Computed values

- α-cristobalite SiO2(101) with a single-silanol surface concentration of 4.9 × 10¹⁴ cm⁻², reaction O-WF5* + glycol → O-WF4(OCH2CH2OH)* + HF (co-reactant's ligand exchange; following O-H* + WF6 → O-WF5* + HF; the grafted W is bonded to one O of the surface), cell area 1.63 nm²: transition-state theory on HSE06-D3(BJ)//r2SCAN+rVV10 (remark: r2SCAN+rVV10 missed its lab check on barriers) log10 of the number of barrier crossings per second per free site from the gas at 1 Torr and 200 °C -0.8, log10 of the number of barrier crossings per second per free site from the gas at 1 Torr and 300 °C -1.1, log10 of the number of barrier crossings per second per free site from the gas at 1 Torr and 400 °C -1.2, common logarithm of the rate coefficient in s⁻¹ for reaction from the adsorbed state at T = 100 °C -1.5, common logarithm of the rate coefficient in s⁻¹ for reaction from the adsorbed state at T = 200 °C 1.0, common logarithm of the rate coefficient in s⁻¹ for reaction from the adsorbed state at T = 300 °C 2.6
- cubic Ir (space group Fm-3m), randomly placed Zn atoms on Ir sites, 12.0 defects per 100 lattice sites, static lattice, directionally averaged: LDA + Kubo-Greenwood on PBEsol geometries residual resistivity ρ_0 48.2 μΩ cm, residual resistivity per unit defect concentration 4.0 μΩ cm per % of sites
- amorphous indium gallium zinc oxide with an atomic ratio of In:Ga:Zn = 1:3:2, Ga atom (with a share of the trapped electrons; neighbours O at 1.88, 1.90 and 2.03 Å; nearest metal Zn at 2.47 Å; 1.57 Å from the defect) at an O vacancy with one H 3.9 Å away (charge -1; as H on metal; the missing O was bonded to 1 Ga and 3 Zn; the metals nearest to the vacant site are Ga at 1.6 Å, Zn at 1.6 Å, Ga at 2.0 Å, Ga at 3.2 Å and Ga at 3.3 Å): r2SCAN ΔSCF (remark: not checked against measurements; a learned potential made the glass; it may ionize in a larger cell; metals trap two of the electrons, and in HSE06 such forms are almost never as stable as charge +1; without the cell's charged background, about 0.2 eV higher per unit of positive charge) Ga 2p core-level binding energy shift relative to the Ga average in the defect-free film -0.81 eV
- orthorhombic HfO2 (space group Pca21), interstitial H paired with an Al-for-Hf substitution, charge +1, spin 1/2, about C1 symmetry, nucleus: Al with 5 O at 1.85 to 1.97 Å and 1 H at 2.12 Å, part of the defect, 2.47 Å from the atom with the most spin: PBEsol on HSE06 geometries (remark: a lower, rearranged state exists; the electron may be partly the host's own) aluminum-27 nuclear quadrupole coupling eQV_zz/h 5.32 MHz, Voronoi spin population of the atom 0.000 electrons
- gaseous SiHCl2OH: ωB97X-D3(BJ) electric dipole moment 1.05 D
- gas-phase abstraction Rh(MeCp)(chd) + NH2 → Rh(cyclo[C(CH2)CHCHCHCH])(chd) + NH3, chd: 1,3-cyclohexadiene: r2SCAN-D4//ωB97X-D3(BJ) (remark: the same calculation in ωB97M-V missed its lab check on transition metals' reaction enthalpies) enthalpy change of the reaction at 298 K -70.2 kJ/mol
- anatase TiO2 (space group I41/amd), Co on Ti's site, net spin 1 μB at charge 0 and 2 μB at charge -1, in a metastable form at charge -1: DD-r2SCAN (remark: the same atoms are lower as another defect; a lower electronic state was found; such values missed their lab check) emission bandwidth at 0 K for electron capture by a center of charge 0 0.62 eV
- diamond cubic Si (space group Fd-3m), Al on Si's site next to Pt on Si's site, in its lowest form at each charge: HSE (remark: the spin is unsure) min eig(P_ij), elastic dipole tensor, q = -1, E_F − E_VBM = 0 (positive for expansion) -5.8 eV, elastic dipole tensor, middle principal component, q = -1, E_F at VBM, positive if the defect expands the lattice -3.2 eV, P_1 in the -1 charge state for E_F = E_v (elastic dipole principal values ordered P_1 ≥ P_2 ≥ P_3, positive for dilatation of the crystal) 12.6 eV
- amorphous indium gallium zinc oxide with an atomic ratio of In:Ga:Zn = 2:1:3, O atom (bonded to 3 In and 1 Zn; 3.41 Å from the defect) at an O vacancy holding one H (charge +1; as H on metal; the missing O was bonded to 2 In and 2 Zn; nearest metals Zn at 2.0 Å, In at 2.3 Å, In at 2.3 Å, Zn at 3.0 Å and Zn at 3.1 Å): HSE06 on r2SCAN geometries (remark: such values missed their lab check; a learned potential made the glass) C_Q(¹⁷O) 2.28 MHz
- a single Na adatom on Rh(100): transition-state theory on r2SCAN+rVV10 (remark: this method missed its lab check on barriers; the program warned about an electronic state) hopping rate per path in the easiest direction at 25 °C 2.5e+10 s⁻¹, hopping rate per path in the easiest direction at 100 °C 6.1e+10 s⁻¹
- non-crystalline In-Zn oxide of metal composition In:Zn = 1:2, Zn atom (bonded to 4 O at 1.95 to 2.01 Å), pristine structure from quench run 5: r2SCAN with semicore states (remark: such values missed their lab check; a learned potential made the glass) ⁶⁷Zn NMR quadrupolar coupling parameter C_Q 7.8 MHz
- free-standing (001) slab of polar orthorhombic (Pca21) ZrO2 with 6 cation layers, polar axis along c, 1×2 supercell (53 Å²) with 2 OH⁻ adsorbed on the positive surface and 2 H⁺ on the negative surface, 1 Mg substituting for Zr and 1 oxygen vacancy, dopants in the outermost cation layer of the positive polar surface: r2SCAN+rVV10 (remark: not checked against measurements; the doped film is only metastable; includes a lasting rearrangement of the host) mean Mg ECoN 4.9, average bond length around magnesium 2.039 Å, average Bader charge on the magnesium atoms 1.70 e, separation of the closest Mg–V_O pair 2.17 Å, average bond vector change in regions remote from the dopants 0.01 Å